Computed values

Q: What does HISS give for Fe3Pt6MnNi2 in C2/m (remark: not the ground state; doubtful: it relaxed to a cell whose proportions differ from the given one's by over 8%)?
A: The cell volume per atom is 14.3 Å^3/atom.

Task: estimate the WC result for cubic Cu5Sr in F-43m.
Answer: D(E) averaged from about 0.2 eV below to about 0.2 eV above EF 0.575 states/eV per atom

Task: estimate the mBEEF result for monoclinic In2Cu2STe3 in C2.
Answer: CBM effective mass 0.06 m₀

Q: What does PBEsol give for ilmenite SnCdO3 in R-3 (ε_biax = -1.2% in the (10-10) plane)?
A: The cell volume per atom is 12.8 Å^3/atom.

Task: estimate the vdW-DF-cx result for hexagonal GaZr6Si in P-6m2.
Answer: D(E) averaged from about 0.2 eV below to about 0.2 eV above EF 0.634 states/eV per atom

Task: estimate the r²SCAN+D3(BJ)-ATM result for cubic SnMgPd in F-43m.
Answer: enthalpy of formation -0.56 eV atom⁻¹

Task: estimate the PBEsol result for tetragonal AgNaBeSiSe4 in I-4.
Answer: B0 49 GPa

Q: What does r²SCAN give for Cu4TiTe4 in I-42m?
A: The static εr is 12.7.

Task: estimate the r²SCAN result for hexagonal Ge3C in P-6m2.
Answer: theoretical density 5.486 g/cc, avg. NN distance rNN 2.113 Å, cell length a 3.614 Å, unit cell dimension c 12.31 Å and ⟨dNN⟩ (C site, 4-fold coordination) 2.047 Å

Task: estimate the SevenNet-l3i5 (machine-learned potential) result for trigonal V2BaF6 in P-31m (remark: not the ground state).
Answer: shear modulus (VRH average) 19.58 GPa, Young's modulus (Voigt–Reuss–Hill average) 53.11 GPa, C11 83.42 GPa, C12 49.22 GPa, C13 50.72 GPa and C33 85.65 GPa

Task: estimate the PBEsol result for rhombohedral Cu2PdCa in R3m (remark: without LO-TO splitting).
Answer: highest Γ-point phonon frequency 243 cm-1

Q: What does r²SCAN give for V2MnOs2 in I4mm?
A: The computed Eg is 0.00 eV.

Q: What does r²SCAN+D3(BJ)-ATM give for YPt3B in P4mm?
A: The cell volume per atom is 15.7 Å^3/atom.

Task: estimate the r²SCAN result for cubic VTl3Se4 in I-43m (ε_biax = +1.5% in the (111) plane).
Answer: elastic strain energy 0.962 meV per atom and average in-plane stress (tensile positive) 0.356 GPa

Task: estimate the LDA result for orthorhombic Al3RhRu2 in Cmmm (remark: doubtful: it includes the strain energy of another functional's geometry).
Answer: enthalpy of formation -0.82 eV atom⁻¹

Task: estimate the r²SCAN result for tetragonal AcAgPH in P4/nmm (under +1.2% shear between [100] and [001]).
Answer: minimum optical phonon frequency ω_min at the Γ point (imaginary modes negative) 62.63 cm-1

Q: What does r²SCAN-L give for ZrTaNb2Ge2 in P4mm?
A: The cell volume per atom is 17.9 Å^3/atom.

Q: What does MGGAC give for orthorhombic InHgF5 in Cmcm?
A: The CBM effective mass is 0.46 m₀.

Q: What does PET-MAD-S 1.6+D3(BJ) (machine-learned potential) give for ScHBrI in P63mc (on the lattice of YHBrI) (remark: without LO-TO splitting)?
A: The highest Γ-point phonon frequency is 900 cm-1.

Task: estimate the r²SCAN+D3(BJ)-ATM result for HfGe2 in Cmcm (-1.5% biaxial strain in the (001) plane).
Answer: computed Eg 0.00 eV
In experiments on unstrained HfGe2 (Cmcm), the band gap is 0 eV (a metal, no gap).

Task: estimate the HSE06+D3(BJ) result for rhombohedral CS2 in R-3c (pressurized to 2 GPa).
Answer: cell volume per atom 21.7 Å^3/atom

Q: What does Stillinger-Weber (force field) give for rhombohedral Zn3Cd5Se4Te4 in R3m?
A: The shear modulus (VRH average) is 23.05 GPa, the Young's modulus (Voigt–Reuss–Hill average) is 60.08 GPa, the C11 is 83.05 GPa, the C12 is 35.62 GPa, the C13 is 32.97 GPa and the C33 is 88.07 GPa.

Task: estimate the r²SCAN+rVV10 result for tetragonal AgZr2Si in P4/mmm (in the Zr2AgAl lattice).
Answer: computed Eg 0.00 eV

Q: What does PBEsol give for monoclinic AlGa3Sb3As in Pm?
A: The cell volume per atom is 27.2 Å^3/atom.